Within r2SCAN, an O atom (bonded to 2 In and 2 Zn; 2.95 Å from the defect) at interstitial H (charge -1; as H on metal; nearest metals In at 1.9 Å, In at 2.0 Å, In at 3.6 Å, In at 3.7 Å and In at 3.7 Å) in low-density a-InGaZnO4 (ρ = 5.53 g/cm³) (remark: such values missed their lab check; a learned potential made the glass; usually not the lowest form at this charge) is found to have a quadrupole coupling C_Q of ¹⁷O of 2.85 MHz and a field-gradient asymmetry η of 0.81.

An O atom (bonded to 2 In and 1 Ga; 3.13 Å from the defect) at an O vacancy (charge 0; the missing O was bonded to 1 In, 1 Ga and 1 Zn; nearest metals Ga at 1.5 Å, In at 1.7 Å, Zn at 2.0 Å, Ga at 3.1 Å and Zn at 3.5 Å) in amorphous In-Ga-Zn oxide (In:Ga:Zn = 2:1:1) was studied in r2SCAN (remark: such values missed their lab check; a learned potential made the glass), where its quadrupole coupling C_Q of ¹⁷O equals 4.55 MHz and its field-gradient asymmetry η equals 0.46.

An O atom (bonded to 3 In and 1 Zn; 3.69 Å from the defect) at interstitial H (charge -1; as a hydroxyl; nearest metals Zn at 2.4 Å, Zn at 2.6 Å, Zn at 2.7 Å, Zn at 2.7 Å and Zn at 2.9 Å) in amorphous ternary oxide containing indium and zinc in a mole ratio of 1 to 1 was studied in HSE06 on r2SCAN geometries (remark: such values missed their lab check; a learned potential made the glass; it may ionize in a larger cell; metals trap two of the electrons, and in HSE06 such forms are almost never as stable as charge +1; includes a lasting rearrangement of the glass), where its quadrupole coupling C_Q of ¹⁷O equals 2.80 MHz.

An O atom (bonded to 1 In and 2 Ga; 3.18 Å from the defect) at an O vacancy (charge 0; the missing O was bonded to 1 In and 2 Ga; nearest metals Ga at 1.6 Å, Ga at 1.8 Å, In at 2.2 Å, Ga at 3.2 Å and Ga at 3.5 Å) in amorphous ternary oxide containing indium and gallium in a mole ratio of 1 to 2 was studied in HSE06 on r2SCAN geometries (remark: such values missed their lab check; a learned potential made the glass), where its quadrupole coupling C_Q of ¹⁷O equals 6.53 MHz.

An O atom (bonded to 2 In and 1 Ga; 3.38 Å from the defect) at an O vacancy (charge 0; the missing O was bonded to 2 In and 1 Ga; nearest metals In at 1.7 Å, In at 1.8 Å, Ga at 2.4 Å, In at 3.0 Å and Ga at 3.4 Å) in amorphous multicomponent oxide with In, Ga and Zn cations in a mole ratio of 3:2:1 was studied in HSE06 on r2SCAN geometries (remark: such values missed their lab check; a learned potential made the glass), where its quadrupole coupling C_Q of ¹⁷O equals 3.09 MHz.

Within r2SCAN, an O atom (bonded to 1 In, 1 Ga and 2 Zn at 1.83 to 2.30 Å) in amorphous multicomponent oxide with In, Ga and Zn cations in a mole ratio of 1:3:2 (quenched, defect-free, sample ID 5) (remark: such values missed their lab check; a learned potential made the glass) is found to have a quadrupole coupling C_Q of ¹⁷O of -3.21 MHz and a field-gradient asymmetry η of 0.42.

Within r2SCAN with semicore states, an O atom (bonded to 2 Ga and 1 Zn at 1.86 to 1.93 Å) in amorphous ternary oxide containing gallium and zinc in a mole ratio of 1 to 2 (quenched, defect-free, sample ID 1) (remark: such values missed their lab check; a learned potential made the glass) is found to have a quadrupole coupling C_Q of ¹⁷O of 5.73 MHz.

An O atom (bonded to 3 In and 1 Zn; 2.54 Å from the defect) at interstitial H (charge -1; as H on metal; nearest metals Zn at 1.8 Å, In at 1.9 Å, Zn at 2.4 Å, In at 3.3 Å and Zn at 3.4 Å) in amorphous multicomponent oxide with In, Ga and Zn cations in a mole ratio of 2:1:2 was studied in LAK on r2SCAN geometries (remark: such values missed their lab check; a learned potential made the glass; usually not the lowest form at this charge), where its quadrupole coupling C_Q of ¹⁷O equals -3.81 MHz.

Within r2SCAN, an O atom (bonded to 4 Zn; 3.08 Å from the defect) at an O vacancy holding two H (charge 0; as two H on metals; the missing O was bonded to 4 Zn; nearest metals Zn at 1.7 Å, Zn at 1.8 Å, Zn at 2.8 Å, Zn at 2.9 Å and Zn at 3.7 Å) in amorphous ternary oxide containing gallium and zinc in a mole ratio of 1 to 5 (remark: such values missed their lab check; a learned potential made the glass) is found to have a quadrupole coupling C_Q of ¹⁷O of -1.97 MHz and a field-gradient asymmetry η of 0.71.

An O atom (bonded to 4 Zn at 1.93 to 2.25 Å) in amorphous multicomponent oxide with In, Ga and Zn cations in a mole ratio of 1:1:4 (quenched, defect-free, sample ID 1) was studied in r2SCAN (remark: such values missed their lab check; a learned potential made the glass), where its quadrupole coupling C_Q of ¹⁷O equals 2.04 MHz and its field-gradient asymmetry η equals 0.84.

Within r2SCAN, an O atom (bonded to 3 Ga; 2.45 Å from the defect) at an O vacancy holding two H (charge 0; as two H on metals; the missing O was bonded to 2 Ga and 1 Zn; nearest metals Ga at 1.8 Å, Zn at 1.9 Å, Ga at 2.2 Å, Zn at 3.2 Å and Ga at 3.2 Å) in amorphous ternary oxide containing gallium and zinc in a mole ratio of 1 to 1 (remark: such values missed their lab check; a learned potential made the glass) is found to have a quadrupole coupling C_Q of ¹⁷O of 6.37 MHz and a field-gradient asymmetry η of 0.43.

Within LAK on r2SCAN geometries, an O atom (bonded to 2 In and 1 Ga; 2.40 Å from the defect) at an O vacancy holding one H (charge -1; as H on metal; the missing O was bonded to 1 In, 2 Ga and 1 Zn; nearest metals Ga at 1.8 Å, In at 2.0 Å, In at 2.2 Å, Zn at 2.5 Å and In at 3.2 Å) in amorphous multicomponent oxide with In, Ga and Zn cations in a mole ratio of 1:2:1 (remark: such values missed their lab check; a learned potential made the glass; the structure isn't a minimum in HSE06; metals trap two of the electrons, and in HSE06 such forms are almost never as stable as charge +1) is found to have a quadrupole coupling C_Q of ¹⁷O of 3.38 MHz.